Calculated properties

We ran HSE on F_O-Zr_Sc in bixbyite Sc2O3 (global-minimum configuration found for each charge state) (remark: the supercell may bias an open shell's anisotropy; not checked against measurements) and found that its lowest principal value of the elastic dipole (positive if it expands the crystal) (charge +1, Fermi level at the valence band top) is 4.9 eV, its middle principal value of the elastic dipole (positive if it expands the crystal) (charge +1, Fermi level at the valence band top) is 5.2 eV and its highest principal value of the elastic dipole (positive if it expands the crystal) (charge +1, Fermi level at the valence band top) is 7.5 eV. We ran r2SCAN+rVV10 on a surface Mo atom (bonded to 10 Mo, and to O of the adsorbate; level with the adsorbate-free surface's top heavy atom) beside intact adsorbed 2,2,6,6-tetramethyl-3,5-heptanedione (enol) on bare Mo(110) (coverage 0.65 per nm²) and found that its shortest bond length Mo-Mo is 2.62 Å, its longest bond length Mo-Mo is 3.18 Å and its bond length Mo-O (to the adsorbate) is 2.10 Å. When the ligand transfer F* + HCOOH → HCOO* + HF, which hands HCOO to a top La atom (originally bonded to 9 F) on LaF3(0001) slab (1.33 nm² surface cell) is calculated with transition-state theory on rev-vdW-DF2//r2SCAN+rVV10 (remark: r2SCAN+rVV10 missed its lab check on barriers; a lower path may exist; the products lie above the transition state; the saddle may be that of another motion), the log10 of the rate of crossing the barrier in s⁻¹ (from the gas at 1 Torr, per free site, 150 °C) is 4.5, the log10 of the rate of crossing the barrier in s⁻¹ (from the gas at 1 Torr, per free site, 250 °C) is 3.8, the log10 of the rate of crossing the barrier in s⁻¹ (from the gas at 1 Torr, per free site, 350 °C) is 3.3, the log10 of the rate constant of crossing the barrier in s⁻¹ (from the adsorbed state, 150 °C) is 6.4, the log10 of the rate constant of crossing the barrier in s⁻¹ (from the adsorbed state, 250 °C) is 7.5 and the log10 of the rate constant of crossing the barrier in s⁻¹ (from the adsorbed state, 350 °C) is 8.2. When Cl_C-Mg_Si in 4H-SiC (global-minimum configuration found for each charge state) is calculated with DD-r2SCAN (remark: not checked against measurements), the relaxation volume (charge -1, Fermi level at the valence band top) is 17.8 Å³, the relaxation volume (charge -1, Fermi level at the conduction band bottom) is 17.4 Å³, the slope of the formation energy with tensile biaxial strain in the (001) plane (charge -1, Fermi level at the valence band top) is -450 meV/%, the slope of the formation energy with tensile strain under uniaxial stress along [100] (charge -1, Fermi level at the valence band top, minimum over orientations) is -238 meV/% and the slope of the formation energy with tensile strain under uniaxial stress along [100] (charge -1, Fermi level at the valence band top, maximum over orientations) is -137 meV/%.